Computed values

rhombohedral CoNiSi4 [R-3m] / DFT (LDA) / mean density of states in a window of roughly ±0.2 eV centred on E_F: 0.178 states/eV per atom
Cd3ZnO4 [Pmmm] / DFT-r2SCAN / mean density of states in a window of roughly ±0.4 eV centred on E_F: 0.020 states/eV per atom
hexagonal WVS4 [P-6m2], Cr incorporated on the W sublattice, 1 in 4 / vdW-DF-cx / mean density of states in a window of roughly ±0.4 eV centred on E_F: 0.336 states/eV per atom / spin polarization near the Fermi level: -13.23 % / total spin moment m_s of the cell: 2.378 Bohr magnetons / highest spin moment of any atom: 0.610 Bohr magnetons
trigonal Si2CGe [P3m1], B incorporated on the C sublattice (site 2 of 2), 25% B / GFN1-xTB (tight binding) / mean density of states in a window of roughly ±0.4 eV centred on E_F: 0.153 states/eV per atom
molybdenum(VI) oxide-II [P21/m], two-dimensional structure, 2 layers / DFT-PBEsol / valence band maximum below the vacuum level: 8.3 eV [observed: MoO3 (Pnma): ionisation energy 9.5 eV]
rhombohedral CdCrSe2(11-20) surface [R3m], 6.2 Å film / DFT-PBEsol / surface energy: 0.4 J m⁻²
IrV, (110) film, about 8 Å thick, with Pt for the outermost Ir / DFT-PBEsol / mean density of states in a window of roughly ±0.2 eV centred on E_F: 1.287 states/eV per atom / spin polarization near the Fermi level: 4.98 % / highest spin moment of any atom: 0.476 Bohr magnetons
triclinic Bi2V2O7Cl [P1], far pair / PBE0 (remark: doubtful) / calculated largest E_g near the Fermi energy: 3.350 eV
CuBS2 [I-42d] / PET-MAD-S 1.6 (machine-learned potential) / formation energy from the elements: -0.5 eV/atom
theta-TaN [P-6m2], (11-20) surface, 7.3 Å film / WC / work function: 4.1 eV [observed: TaN (phase not stated): work function 4.3 eV (film, approximate, gate metal)]
trigonal HfZrTiN3 [P3m1], neutral N-site vacancy (next to 3 Ti and 3 Zr), 24-atom cell, from the pure elements / MACE-MPA-0 (machine-learned potential) / energy of formation: 2.8 eV
Al6Te3SeS2, two-dimensional structure / DFT-r2SCAN (remark: doubtful: the cell and its end members may not have kept one structure) / mixing enthalpy ΔH_mix with respect to Al2TeSe and Al2TeS in the same 2D structure: -2.128 meV per atom
Li2TeO3 [C2/c], sheet, 2 layers / HSE06@PBE / calculated E_gap: 4.6 eV
trigonal YCuOTe(11-20) surface [P3m1], 6.0 Å film / MACE-MPA-0 (machine-learned potential) / surface energy: 0.3 J m⁻²
CdI2-type magnesium bromide, two-dimensional structure, 4 layers / PBE+D2 / electron affinity: 2.7 eV
Ba2HfZrO6 [P4/mmm] / r2SCAN+D3(BJ)-ATM / atomic volume: 15 Å3/atom
rutile TiO2 [P42/mnm], neutral Ti vacancy, 24-atom cell / DFT-r2SCAN / total spin moment m_s of the cell: 4.001 Bohr magnetons / highest spin moment of any atom: 0.685 Bohr magnetons
monoclinic In5GaAs2P4 [Pm] / DFT (LDA) / formation energy from the elements: -0.2 eV/atom
orthorhombic TiNiSi2 [Pmn21] / DFT-PBE / mean density of states in a window of roughly ±0.2 eV centred on E_F: 0.356 states/eV per atom
monoclinic ordered Ge0.5Si0.5O2(001) surface [P2/c], 4.7 Å film / HSE03 / calculated E_gap: 5.2 eV
tetragonal BaZnAsF [P4/nmm], neutral As-site vacancy, 32-atom cell, from the pure elements / DFT-PBEsol (remark: doubtful) / energy of formation: 2.4 eV
delafossite LaCuO2 / DFT-PBE / lattice parameter a: 3.860 Å / length of lattice vector c: 17.08 Å / D_calc: 5.299 g/cm^3 / average nearest-neighbour interatomic distance: 1.979 Å / min. internuclear distance: 1.821 Å [observed: a = 3.833, c = 17.092 Å (delafossite)]
rhombohedral Fe4Co(0001) surface [R-3m], 8.2 Å film / DFT-PBE / mean density of states in a window of roughly ±0.2 eV centred on E_F: 0.958 states/eV per atom / spin polarization near the Fermi level: -55.99 % / highest spin moment of any atom: 2.845 Bohr magnetons
monoclinic InGa4As3Sb2 [Cm] / DFT-PBE / average distance between In and its 4 nearest neighbours: 2.678 Å / average distance between Ga and its 4 nearest neighbours: 2.594 Å
tetragonal YPtCd(110) surface [I4mm], 5.2 Å film / PET-OMat-S (machine-learned potential) / surface energy: 0.8 J m⁻²
monoclinic CdGaAlTe4 [C2] / DFT-PBEsol / atomic volume: 32 Å3/atom
orthorhombic ordered Sc0.5Al0.5N [Pna21] / PET-OMat-S (machine-learned potential) / atomic volume: 12 Å3/atom
B1 hafnium carbide(001) surface, 4.6 Å film / WC (remark: doubtful) / mean density of states in a window of roughly ±0.2 eV centred on E_F: 0.132 states/eV per atom
monoclinic Sb4SSe3I4 [Pm], Cl incorporated on the Se sublattice (site 2 of 3), 1 in 6 / SevenNet-l3i5+D3(BJ) (machine-learned potential) / substitution energy: -0.5 eV
fluorite-type barium chloride(111) surface, 12.5 Å film / PET-MAD-S 1.6 (machine-learned potential) / surface energy: 0.2 J m⁻²
trigonal calcium nitride chloride(11-20) surface [P-3m1], 5.4 Å film / DFT-PBEsol / electron affinity: 1.4 eV
rhombohedral BaSrNF(11-20) surface [R3m], 5.8 Å film / DFT-PBEsol / average nearest-neighbour interatomic distance: 2.434 Å / vertical distance between the film's topmost and bottommost nuclei: 4.039 Å / min. internuclear distance: 2.328 Å